First-principles data

splitting of Si(CH3)3–OH (a cluster mimicking low-k organosilica) at the Si–O bond by F⁻ in water, 3 additional explicit water molecules, 1 M etchant, associative mechanism | ωB97M-V/C-PCM//B3LYP-D4 (remark: this method missed its lab check; the change with temperature is unreliable) | decadic logarithm of the Eyring–Polanyi rate per bond in s⁻¹ at 80 °C with etchant at 1 mol dm⁻³ -2.8
B–N bond cleavage in B(OH)2-NHSiH3 (a cluster model of SiBN) by HF together with H3O⁺ in aqueous solution, associative mechanism, 3 additional explicit waters, preformed etchant complex at 1 mol/L | DLPNO-CCSD(T)/CBS//B3LYP-D4 plus ωB97M-V/SMD solvation (remark: this method missed its lab check; the change with temperature is unreliable) | decadic logarithm of the Eyring–Polanyi rate per bond in s⁻¹ at 80 °C with the pre-formed etchant complex at 1 mol dm⁻³ 5.7
oxidation reaction of SiH2(GeH3)-GeH3 (cluster representation of SiGe) at its Si–Ge bond with the aqueous H2O2/F⁻ system, 3 more explicit waters, c(etchant) = 1 mol/L, etchant preassembled, oxidation in multiple steps | LC-ωPBE-D3(BJ)/SMD//B3LYP-D4 (remark: this method missed its lab check; the change with temperature is unreliable; ωB97M-V's barriers for Ge and SiGe are far above those from measured etch rates) | decadic logarithm of the Eyring–Polanyi rate per bond in s⁻¹ at 80 °C with the pre-formed etchant complex at 1 mol dm⁻³ -7.6
aqueous cleavage of the Si-O bond of Si(CH(CH3)2)(OH)2-OSiH3 (a cluster model of a low-k film or a silane's monolayer) by HF with H3O⁺, associative mechanism, 3 additional explicit waters, preformed etchant complex at 1 mol/L | LC-ωPBE-D3(BJ)/SMD//B3LYP-D4 (remark: this method missed its lab check; the change with temperature is unreliable) | decadic logarithm of the Eyring–Polanyi rate per bond in s⁻¹ at 80 °C with the pre-formed etchant complex at 1 mol dm⁻³ 0.5
the aqueous cleavage of the Ga-P bond of Ga(OH)2(H2O)-PH2 (a cluster model of GaP) by HBr, 3 further explicit waters, etchant at 1 mol/L, its parts already together, a path on which the metal first binds the new group | PBE0-D3(BJ)/SMD//B3LYP-D4 (remark: this method missed its lab check; the change with temperature is unreliable; the metal has fewer neighbors than in many solids, so may react far more easily than its film; the metal may hold too few waters; ωB97M-V's barriers on metals are below measured ones) | decadic logarithm of the Eyring–Polanyi rate per bond in s⁻¹ at 80 °C with the pre-formed etchant complex at 1 mol dm⁻³ 3.7
OH⁻-mediated Ga–As bond scission in the GaAs model cluster Ga(OH)2(H2O)-AsH2 in water, 1 further explicit water, etchant at 1 mol/L, hydrolysis | LC-ωPBE-D3(BJ)/SMD//B3LYP-D4 (remark: this method missed its lab check; the change with temperature is unreliable; the metal has fewer neighbors than in many solids, so may react far more easily than its film; the metal may hold too few waters; with so few waters the separated reactants lie too high, so the etchant seems too reactive; ωB97M-V's barriers on metals are below measured ones) | decadic logarithm of the Eyring–Polanyi rate per bond in s⁻¹ at 80 °C with etchant at 1 mol dm⁻³ -1.3
aqueous cleavage of the Ga-O bond of [Ga(OH)3-OSi(OH)3]⁻ (a cluster model of a silicate of Ga) by water, microsolvated by 3 additional waters, hydrolysis in pure water | LC-ωPBE-D3(BJ)/SMD//B3LYP-D4 (remark: this method missed its lab check; the change with temperature is unreliable; the metal has fewer neighbors than in many solids, so may react far more easily than its film; the metal may hold too few waters; ωB97M-V's barriers on metals are below measured ones; forms with a further bridge, which can be much lower, were left out) | log10 of the Eyring rate constant per bond (s⁻¹) in pure water at 80 °C 0.4 | log10 of the Eyring rate constant per bond (s⁻¹) in pure water at 160 °C 0.8
Ge-Ge bond cleavage in GeF3-GeH3 (a cluster model of germanium) by HF2⁻ in aqueous solution, 3 additional explicit water molecules, 1 M etchant, associative mechanism | ωB97M-V/C-PCM//B3LYP-D4 (remark: this method missed its lab check; the change with temperature is unreliable; B3LYP-D4 and ωB97M-V disagree, so the saddle may be misplaced; ωB97M-V's barriers for Ge and SiGe are far above those from measured etch rates) | decadic logarithm of the Eyring–Polanyi rate per bond in s⁻¹ at 80 °C with etchant at 1 mol dm⁻³ -6.1
aqueous-phase Si-C bond scission by acidic hydrolysis (H3O⁺) in the SiF3-CH2SiH3 cluster model of SiC or SiCO, 3 additional explicit water molecules, 1 M etchant, associative mechanism | LC-ωPBE-D3(BJ)/SMD//B3LYP-D4 (remark: this method missed its lab check; the change with temperature is unreliable; probably too high, as the hydronium must stay beside the bond) | decadic logarithm of the Eyring–Polanyi rate per bond in s⁻¹ at 80 °C with etchant at 1 mol dm⁻³ -15.7 | decadic logarithm of the Eyring–Polanyi rate per bond in s⁻¹ at 160 °C with etchant at 1 mol dm⁻³ -12.4
oxidative attack of aqueous HO2⁻ on the Ge–Si bond of the Ge(SiH3)(OH)2–SiH3 cluster model of SiGe, no extra waters treated explicitly, 1 molar etchant, oxidation in multiple steps | r2SCAN-D4/SMD//B3LYP-D4 (remark: this method missed its lab check; the change with temperature is unreliable; with so few waters the separated reactants lie too high, so the etchant seems too reactive; ωB97M-V's barriers for Ge and SiGe are far above those from measured etch rates) | decadic logarithm of the Eyring–Polanyi rate per bond in s⁻¹ at 80 °C with etchant at 1 mol dm⁻³ 10.1
oxidation of the Ge–Si bond in the SiGe cluster model Ge(OH)3-SiH3 by H2O2 in aqueous solution, microsolvated by 3 additional H2O, c(etchant) = 1 mol/L, oxidation in multiple steps | r2SCAN-D4/SMD//B3LYP-D4 (remark: this method missed its lab check; the change with temperature is unreliable; ωB97M-V's barriers for Ge and SiGe are far above those from measured etch rates) | decadic logarithm of the Eyring–Polanyi rate per bond in s⁻¹ at 80 °C with etchant at 1 mol dm⁻³ 2.3
oxidation of the Si-Si bond in the silicon cluster model Si(SiH3)2(OH)-SiH3 by aqueous H2O2/HCl, 3 more explicit waters, c(etchant) = 1 mol/L, etchant preassembled, oxidation in multiple steps | r2SCAN-D4/SMD//B3LYP-D4 (remark: this method missed its lab check; the change with temperature is unreliable) | decadic logarithm of the Eyring–Polanyi rate per bond in s⁻¹ at 80 °C with the pre-formed etchant complex at 1 mol dm⁻³ -2.0
HF-assisted hydrolysis of the Si–O bond in the SiO2 cluster model Si(OH)F2-OSiH3 in aqueous solution, 3 additional explicit water molecules, 1 M etchant, associative mechanism | DLPNO-CCSD(T)/CBS//B3LYP-D4 plus ωB97M-V/SMD solvation (remark: this method missed its lab check; the change with temperature is unreliable) | decadic logarithm of the Eyring–Polanyi rate per bond in s⁻¹ at 80 °C with etchant at 1 mol dm⁻³ 1.4
reaction of the Ta2O5 model cluster TaO(OH)2-OTaO(OH)2 with two molecules of HF in water that breaks the Ta–O bond, via initial addition of the incoming ligand to the metal, 1 M etchant as a preformed complex, 3 added explicit waters | ωB97M-V/C-PCM//B3LYP-D4 (remark: this method missed its lab check; the change with temperature is unreliable; the metal has fewer neighbors than in many solids, so may react far more easily than its film; the metal may hold too few waters; ωB97M-V's barriers on metals are below measured ones; forms with a further bridge, which can be much lower, were left out) | decadic logarithm of the Eyring–Polanyi rate per bond in s⁻¹ at 80 °C with the pre-formed etchant complex at 1 mol dm⁻³ -1.4
breaking of the silicon–oxygen bond of Si(OH)3-OSi(OH)3, a cluster mimicking SiO2, by the F⁻ anion with the NH4⁺ cation in water, associative mechanism, 3 additional explicit waters, preformed etchant complex at 1 mol/L | r2SCAN-D4/SMD//B3LYP-D4 (remark: this method missed its lab check; the change with temperature is unreliable) | decadic logarithm of the Eyring–Polanyi rate per bond in s⁻¹ at 80 °C with the pre-formed etchant complex at 1 mol dm⁻³ 4.9
aqueous oxidation of the Si-Si bond of SiH2(SiH3)-SiH3 (a cluster model of silicon) by H2O2 with H3O⁺, 3 additional explicit water molecules, 1 M preassociated etchant, single-step oxidation | ωB97M-V/C-PCM//B3LYP-D4 (remark: this method missed its lab check; the change with temperature is unreliable; probably too high, as this functional overestimates saddles with a long O-O bond) | decadic logarithm of the Eyring–Polanyi rate per bond in s⁻¹ at 80 °C with the pre-formed etchant complex at 1 mol dm⁻³ -8.5